## alpha-aluminium oxide, Ir substitutional on Al (IrAl), charge -2, spin 1, about C3 symmetry, nucleus: Al with 6 O at 1.78 to 2.00 Å, 3.63 Å from the atom with the most spin, mean of 3 alike
PBEsol on HSE06 geometries results
remark: this charge is never the stable one
²⁷Al nuclear quadrupole coupling constant (NQCC): -6.57 MHz
N↑ − N↓ in the atom's Voronoi cell: 0.003 electrons

## a 6-atom Pd cluster on Al(111), lowest form found, unreacted with the surface
r²SCAN+rVV10 results
remark: this method missed its lab check; a larger cell may hold a lower, longer shape; rests on an intact structure that is metastable against reacting with the surface
binding energy per atom relative to isolated adatoms (positive = bound): 0.24 eV
ΔE for detaching one adatom to infinite separation on the surface: 0.36 eV
energy released per atom on forming the adsorbed cluster from free gas-phase atoms (positive if exothermic): 4.83 eV
fragmentation energy into adsorbed clusters of 4 and 2 atoms: 0.51 eV
fragmentation energy into adsorbed clusters of 3 and 3 atoms: 0.51 eV

## reaction Sc(Me-amd)Cp2* → Sc(Me-amd)(Cp)* + (Cp)* on Al/Sc-terminated Al3Sc(111) precovered with 2.0 (Cp) per nm², 2.03 nm² cell, Me-amd: N,N'-dimethylacetamidinate
rev-vdW-DF2 results
remark: this method missed its lab check on clean surfaces' barriers; the path may rise further; any barrier to entering the layer is left out; only an estimate, as no saddle converged
E_TS relative to the gas-phase reactant: -0.37 eV

## surface reaction (CH₃)₃CNH₂_ads → CH₃C(CH₂)(CH₃)NH₂_ads + H_ads on Mo(110) with 5.3 × 10¹⁴ cm⁻² of preadsorbed Br, surface cell area 1.12 nm²
harmonic transition-state theory on r²SCAN+rVV10//rev-vdW-DF2 results
remark: the same calculation in rev-vdW-DF2 missed its lab check on clean surfaces' barriers; the layer rearranges into a higher form than its reference, and a lower one may exist; may be too fast, as any rise to the separated fragments isn't counted
log10(k_f/s⁻¹) at 200 °C: 5.4
log10(k_f/s⁻¹) at 300 °C: 6.6
log10(k_f/s⁻¹) at 400 °C: 7.5

## wurtzite gallium(III) nitride in P6₃mc, complex of a Fe substitutional on Ga and an In substitutional on Ga (FeGa–InGa), charge +1, spin 2, about Cs symmetry, nucleus: In with 4 N at 2.09 to 2.16 Å, part of the defect, 3.2 Å from the atom with the most spin
DD-PBE0 on HSE06 geometries results
C_Q(¹¹⁵In): 146 MHz
N↑ − N↓ in the atom's Voronoi cell: 0.004 electrons

## SrTiO₃ in the perovskite structure with 1 Bi and 1 Sc substituting for Sr and Ti, respectively, per 8 f.u., one quasi-random cell, stress-free, space group R3
HSE06 on r²SCAN+rVV10 geometries results
remark: not checked against measurements
calculated VBM–CBM gap: 3.93 eV

## HZO (HfZrO₄) in Pc, complex of an O-site vacancy and H in an interstitial position (V_{O}–Hᵢ), O site, 1 Hf + 2 Zr neighbours at a mean 2.11 Å, net moment 1 μB at charge -2 and 0 μB at charge -3
DFT (r2SCAN) results
remark: one charge would lose its carrier to a band; the host also self-traps holes; such energies were too low in their lab check
vertical emission energy for radiative hole capture at charge state -3: 3.68 eV

## Al replacing Ga near the interface between pseudomorphic Al₀.₂₅Ga₀.₇₅N and the GaN(0001) substrate, 3.6 Å into the GaN from interface 1 (Ga-face (0001) GaN against Al₀.₂₅Ga₀.₇₅N), site bonded to 4 N
TASK results
remark: one site in one model; shallow levels aren't counted
q (E_VBM ≤ E_F ≤ E_CBM, GaN): 0.00 e

## hydroxylated m-HfO₂(001) with 7.6 bridging OH per nm², reaction O-H* + O-InMe2* → (O)2InMe* + CH4 (later ligand exchange; following O-H* + InMe3 → O-InMe2* + CH4; the grafted In is bonded to two O of the surface), 1.06 nm² supercell
r²SCAN+rVV10 results
remark: not checked against measurements
reaction energy ΔE with the products at infinite separation: -0.01 eV
surface reaction energy before desorption of the gaseous product: -0.25 eV
volatile by-product desorption energy: 0.25 eV

## zinc-blende boron nitride, complex of a C substitutional on B and H in an interstitial position (C_{B}–Hᵢ), charge -1, spin 1/2, about Cs symmetry, nucleus: C with 1 H at 1.03 Å and 2 N at 1.44 Å, part of the defect and with the most spin
PBEsol on HSE06 geometries results
remark: this charge is never the stable one
A_iso(¹³C): 461 MHz
dipolar ¹³C hyperfine coupling constant T (A∥ = a_iso + 2T): 31.6 MHz
N↑ − N↓ in the atom's Voronoi cell: 0.340 electrons

## reaction Ru(CH2CHCHCH2)(PhEt)* → Ru(PhEt)* + CH2CHCHCH2* on Ru(0001) precovered with 3.8 NH per nm², 1.59 nm² cell, PhEt: ethylbenzene
harmonic transition-state theory on r²SCAN+rVV10//rev-vdW-DF2 results
remark: the same calculation in rev-vdW-DF2 missed its lab check on clean surfaces' barriers; the barrier may be far too high, as the path may not begin at the reactant's lowest pose; DFT didn't follow the whole path; may be too fast, as any rise to the separated fragments isn't counted
log10 of the reactive uptake coefficient at 300 °C, excluding site blocking by the layer: 0.0

## O₃ adsorbed on tetragonal SrTiO₃(001) with a hydroxylated SrO termination carrying 3.3 OH shared between two Sr atoms and 3.3 lattice OH per square nanometre, molecular adsorption, coverage 0.83 nm⁻²
rev-vdW-DF2//r²SCAN+rVV10 results
remark: not checked against measurements; the gap nearly closes, so it's sensitive to the cell and method; the real surface's reconstruction is left out; the surface is metastable, as it has a lower form; at best metastable, as a reacted form is lower in r2SCAN+rVV10
adsorption energy, negative when adsorption is favourable: -0.89 eV

## a 2-atom Ir cluster on Si(100)-(2×1), with one Cl on each dimer atom, lowest form found, including any reaction with the surface
rev-vdW-DF2 results
remark: the same calculation in r2SCAN+rVV10 missed its lab check; an atom lies within the surface; the lowest form lies wholly beneath the top layer; it reacts with the surface, and a lower structure may well be missing
binding energy per atom relative to isolated adatoms (positive = bound): 0.75 eV
energy per metal atom referenced to the bulk phase of the metal: 0.92 eV

## amorphous gallium-zinc oxide (5:1 Ga:Zn), Zn atom (neighbours O at 1.90, 1.96, 1.98 and 2.06 Å; nearest metal Zn at 3.00 Å; 2.45 Å from the defect) at an O vacancy with two H 3.8 and 4.0 Å away (charge +1; as unbonded H and H on metal; the missing O was bonded to 3 Ga; the metals nearest to the vacant site are Ga at 1.7 Å, Ga at 2.1 Å, Ga at 2.5 Å, Ga at 3.0 Å and Ga at 3.4 Å)
LAK on r²SCAN geometries results
remark: a learned potential made the glass; this form is never the stable one in HSE06
N_s↑ − N_s↓ in the atom's PAW sphere: -0.004 electrons
p component of the local spin magnetization in the PAW sphere: -0.003 electrons
atomic d spin population ρ_d within the PAW radius: 0.005 electrons

## monoclinic zirconium oxide in P2₁/c, complex of a Hf substitutional on Zr and a Si substitutional on Zr (HfZr–SiZr), defect charge of 0
DFT (r2SCAN) results
QTAIM charge of a single O atom 4.2 Å away from the defect centre: -1.30 e
QTAIM charge of a single Zr atom 4.4 Å away from the defect centre: 2.64 e
QTAIM charge of a single Zr atom 4.6 Å away from the defect centre: 2.67 e

## Si₀.₅Ge₀.₅(100)-(2×1), with one Cl on each dimer atom, etch step Cl(g) → Cl (on its neighbour Si), with none of the surface's bonds parted (the first reaction of Cl• near the Si-Si back bond of (*GeCl)(*Si)2SiCl), near the site: one Si atom starts bonded to Si at 2.35, Ge at 2.38, Ge at 2.40, Ge at 2.40 Å, 1.22 nm² cell
HSE06-D3(BJ)//r²SCAN+rVV10 with a ωB97M-V cluster correction results
remark: not checked against measurements; one random arrangement of the alloy; without the halogen atom's spin-orbit coupling
E_ads before reaction (negative = bound): -0.19 eV

## slab of Pca2_1 Hf₀.₅Zr₀.₅O₂(111) in contact on both sides with the (111) surface of short-circuited rhodium electrodes, 6 cation planes thick, ordered alloy, fcc Rh strained to fit the film, abrupt single-domain model, polarization counted from cubic fluorite, with 1 O added for each outermost cation at its top interface, polarized toward the top interface, at the interface that the polarization points toward
r²SCAN+rVV10 results
remark: not checked against measurements
density of atomic contacts across the interface between film-side O and electrode-side Rh: 26.5 per nm²
shortest O(film)–Rh(electrode) distance: 1.97 Å
mean interfacial bond length between film O and electrode Rh: 2.03 Å
density of atomic contacts across the interface between film-side Zr and electrode-side Rh: 4.4 per nm²
shortest Zr(film)–Rh(electrode) distance: 3.57 Å
mean interfacial bond length between film Zr and electrode Rh: 3.62 Å

## amorphous gallium-zinc oxide (1:1 Ga:Zn), O atom (bonded to 1 Ga and 2 Zn; 3.02 Å from the defect) at an O vacancy holding one H (charge +1; as H on metal; the missing O was bonded to 2 Ga and 1 Zn; nearest metals Ga at 1.8 Å, Zn at 2.0 Å, Ga at 2.8 Å, Ga at 3.5 Å and Ga at 3.6 Å)
DFT (r2SCAN) results
remark: not checked against measurements; a learned potential made the glass; without the cell's charged background, about 0.2 eV higher per unit of positive charge; with the core hole its sign may differ
initial-state ΔBE(O 1s) vs. the O mean in the defect-free film: -0.18 eV
O 1s binding energy shift in the initial-state approximation, relative to the same atom without the defect: 0.11 eV

## α-gallia, Cu substitutional on Ga (CuGa), neutral defect with 2 unpaired electrons, directionally averaged
HSE06 (partly with r²SCAN force constants) + T-matrix and Boltzmann transport results
remark: the same calculation in r2SCAN missed its lab check; leaves out scattering by the defect's spin or reorientation
lattice thermal conductivity at 300 K for a defect concentration of 1 × 10¹⁷ cm⁻³: 14.7 W/(m·K)
300 K lattice thermal conductivity at a defect density of 1E18 cm-3: 14.7 W/(m·K)
phonon contribution to the thermal conductivity at 300 K with 1 × 10¹⁹ defects per cm³: 14.7 W/(m·K)
κ_L at 300 K with 1 × 10²⁰ defects/cm³: 14.5 W/(m·K)
lattice thermal conductivity at 300 K for a defect concentration of 1 × 10²¹ cm⁻³: 13.1 W/(m·K)

## OH-terminated α-cristobalite SiO₂(101) with 4.9 OH nm⁻² as single silanols, reaction O-ZrI3* + H2O → O-ZrI2(OH)* + HI (co-reactant's ligand exchange; following O-H* + ZrI4 → O-ZrI3* + HI; the grafted Zr is bonded to one O and one OH of the surface), 1.63 nm² supercell
HSE06-D3(BJ)//r²SCAN+rVV10 results
remark: r2SCAN+rVV10 missed its lab check on barriers
activation energy E_a measured from the adsorbed state: 1.27 eV
relative energy of the TS (separated reactants = 0): 0.19 eV
transition-state energy relative to the adsorbed products: 0.46 eV
overall E_a (max. rise from any state to a later state, incl. desorption): 1.38 eV

## bromellite (beryllia), F substitutional on O (FO), spin-polarized, total moment 0 μB at charge state -1 and 1 μB at charge state -2
HISS results
remark: one charge is never the lowest (negative U); such barriers missed their lab check, and real ones can be far lower
ΔE_b for electron capture, q = -1 (classical, from potential energy curves along the configuration coordinate): 0.22 eV
nonradiative electron capture barrier in the Marcus approximation, charge state -1 before capture: 0.20 eV

## free-standing 2H-MoTe₂ monolayer with an adsorbed Ge atom
rev-vdW-DF2 results
equilibrium charge state at midgap: 0.00 e

## excess Sn atom in non-crystalline W₃₆Si₁₄N₅₀, largest interstitial voids as initial sites, relaxed, arithmetic mean over sites
RPBE on r²SCAN geometries results
remark: the same calculation in r2SCAN missed its lab check; a learned potential made the glass; other atoms move most in some hops; some hops don't start from their lowest state; single hops understate the barrier to diffusion
single-hop diffusion barrier, easiest hop: 2.20 eV

## amorphous phase of In-Ga-Zn-O with 3:2:1 cation stoichiometry, O atom (bonded to 4 In at 2.16 to 2.24 Å), pristine, quenched model 7
HSE06 on r²SCAN geometries results
remark: such values missed their lab check; a learned potential made the glass
¹⁷O quadrupole coupling C_Q (eQV_zz/h): 1.29 MHz

## hydroxylated bixbyite Y₂O₃(111) surface with 3.1 bridging OH groups per nm², surface O atom (bonded to Y, and to Ti of the adsorbate; 0.7 Å above the adsorbate-free surface's top heavy atom) beside the adsorbed product of the step O-H* + Ti(NMe2)4 → O-Ti(NMe2)3* + HNMe2, coverage 0.52 × 10¹⁴ cm⁻²
r²SCAN on r²SCAN+rVV10 geometries results
remark: the product may have lower forms
atoms-in-molecules (AIM) charge on O in the ground state: -1.16 e
Bader charge on core-ionised O, counting the hole's positive charge: -0.72 e

## reaction Rh(cod)(Cp)* + O* → Rh(cyclo[CH2CH2CHCHCH2CHCHCH])(Cp)* + OH* on Rh(211) precovered with 7.9 O per nm², 1.78 nm² cell, cod: 1,5-cyclooctadiene
rev-vdW-DF2 results
remark: the barrier may be too high, as the path starts above the reactants' lowest state; the layer rearranges into a higher form than its reference, and a lower one may exist
d(C–H) at the transition state for the bond being cleaved: 1.28 Å
H-O bond length in the transition state (forming bond): 1.34 Å
magnitude of the imaginary frequency at the transition state in the rigid-slab approximation: 985 cm-1
q_ads(TS), net Bader charge: 0.05 e
ZPE correction to E_a,fwd: -0.07 eV

## hydrogen loss from adsorbed cyclo[CH₂CH₂CH₂CH₂CH₂CH₂CHCH] forming cyclo[CH₂CH₂CH₂CHCH₂CH₂CHCH]* and H* on Al/Cu-terminated θ-CuAl₂(101)
harmonic transition-state theory on r²SCAN+rVV10//rev-vdW-DF2 results
remark: the same calculation in rev-vdW-DF2 missed its lab check on barriers
log10(k_f/s⁻¹) at 200 °C: -2.9
log10(k_f/s⁻¹) at 300 °C: -0.2
log10(k_f/s⁻¹) at 400 °C: 1.7
log10(k_rev/s⁻¹) at 300 °C, per site at unit coverages: -0.3
log10 of the reactive sticking coefficient at 300 °C: -10.4

## one carbon atom incorporated substitutionally on the tantalum sublattice 0.9 Å beneath the epsilon-TaN(10-11) surface terminated by nitrogen, carbon relaxes away from the ideal site
rev-vdW-DF2 results
remark: a host atom moved far off its site
shortest C–Ta distance: 2.07 Å

## amorphous indium-gallium oxide (1:1 In:Ga), O atom (bonded to 1 In and 2 Ga; 3.98 Å from the defect) at an O vacancy holding two H (charge +2; as one H on metal and a hydroxyl; the missing O was bonded to 3 In and 1 Ga; nearest metals In at 2.0 Å, In at 2.2 Å, Ga at 2.4 Å, In at 2.8 Å and In at 3.8 Å)
HSE06 on r²SCAN geometries results
remark: such values missed their lab check; a learned potential made the glass
¹⁷O quadrupole coupling C_Q (eQV_zz/h): 6.02 MHz

## C on O's site with added H near the interface of amorphous HfO2 on amorphous InGa3Zn2O8, 6.8 Å into the amorphous InGa3Zn2O8 from interface 2
HISS results
remark: one site in one model; one charge is only metastable; the glass itself may hold the carrier; includes a wider rearrangement of the stack; the same calculation in HSE06 missed its lab check
E(+1/0) − E_V, with E_V of amorphous InGa₃Zn₂O₈: 4.07 eV

## carbon impurity in the Σ = 5 (001) twist grain boundary of bcc tungsten, interstitial site, solute coverage 1.99 atoms/nm²
DFT (r2SCAN) results
shortest C-W contact: 2.13 Å
net atomic charge of the C solute from Bader analysis: -1.64 e
solute-induced expansion normal to the boundary (relative to the clean boundary): 0.04 Å

## Ge–Si bond cleavage in GeH₃-SiH₃ (a cluster model of SiGe) by HF together with H₃O⁺ in aqueous solution, 3 additional explicit water molecules, 1 M preassociated etchant, direct pathway without adduct formation
PBE0-D3(BJ)/SMD//B3LYP-D4 results
remark: this method missed its lab check
ΔG(separated reactants → reactant complex) at 25 °C: 28.7 kJ/mol
ΔG‡ relative to separated reactants (Ge–F forming, Ge–Si breaking, 3 H transfers, 25 °C): 186.5 kJ/mol
Gibbs free energy change from the separated reactants to the product complex at 25 °C: 22.4 kJ/mol